r2SCAN predicts that IrAgZn6 (Pmm2) has a zz component of the Ir electric-field-gradient tensor in its principal axis system of 7.16 ×10²¹ V/m², a (Vxx − Vyy)/Vzz at the Ir site of 0.73, a magnitude of the Ir quadrupole coupling constant of 141 MHz and a maximum iridium nuclear quadrupole resonance (NQR) frequency of 76.6 MHz.

r2SCAN gives CeOsGe3 (I4mm) a zz component of the Os electric-field-gradient tensor in its principal axis system of -5.07 ×10²¹ V/m², a (Vxx − Vyy)/Vzz at the Os site of 0.07, a magnitude of the Os quadrupole coupling constant of 105 MHz and a maximum osmium nuclear quadrupole resonance (NQR) frequency of 52.8 MHz.

r2SCAN predicts that Rb2OsF6 (P-3m1, trigonal) has a zz component of the Os electric-field-gradient tensor in its principal axis system of 38.0 ×10²¹ V/m² and a (Vxx − Vyy)/Vzz at the Os site of 0.20.

r2SCAN predicts that SrAu2Zn2In (P-3m1) has a zz component of the Au electric-field-gradient tensor in its principal axis system of 15.7 ×10²¹ V/m² and a (Vxx − Vyy)/Vzz at the Au site of 0.00.

r2SCAN gives K2IrO4 (C2/m, monoclinic) a zz component of the Ir electric-field-gradient tensor in its principal axis system of 23.8 ×10²¹ V/m² and a (Vxx − Vyy)/Vzz at the Ir site of 0.18.

r2SCAN gives ScPtSi3 (Cmmm, orthorhombic) a zz component of the Pt electric-field-gradient tensor in its principal axis system of -11.1 ×10²¹ V/m² and a (Vxx − Vyy)/Vzz at the Pt site of 0.02.

r2SCAN gives Ba8IrAg2Au (P2/m) a zz component of the Au electric-field-gradient tensor in its principal axis system of -7.18 ×10²¹ V/m², a (Vxx − Vyy)/Vzz at the Au site of 0.96, a magnitude of the Au quadrupole coupling constant of 95.0 MHz and a maximum gold nuclear quadrupole resonance (NQR) frequency of 54.2 MHz.

r2SCAN gives K4Tl3AuO8 (C2/m, monoclinic) a zz component of the Au electric-field-gradient tensor in its principal axis system of -7.75 ×10²¹ V/m², a (Vxx − Vyy)/Vzz at the Au site of 0.75, a magnitude of the Au quadrupole coupling constant of 102 MHz and a maximum gold nuclear quadrupole resonance (NQR) frequency of 55.8 MHz.

r2SCAN predicts that PdPtAg (P3m1, trigonal) has a zz component of the Pt electric-field-gradient tensor in its principal axis system of -8.84 ×10²¹ V/m² and a (Vxx − Vyy)/Vzz at the Pt site of 0.00.

r2SCAN gives La4PtSn3 (Pmm2, orthorhombic) a zz component of the Pt electric-field-gradient tensor in its principal axis system of 20.2 ×10²¹ V/m² and a (Vxx − Vyy)/Vzz at the Pt site of 0.16.

r2SCAN predicts that YHfIrO6 (P-31c, trigonal) has a zz component of the Hf electric-field-gradient tensor in its principal axis system of 12.4 ×10²¹ V/m², a magnitude of the Hf quadrupole coupling constant of 1013 MHz and a maximum hafnium nuclear quadrupole resonance (NQR) frequency of 208 MHz.

r2SCAN gives ordered Mg0.5Hg0.5S (R3m, rhombohedral) a zz component of the Hg electric-field-gradient tensor in its principal axis system of -1.37 ×10²¹ V/m² and a (Vxx − Vyy)/Vzz at the Hg site of 0.00.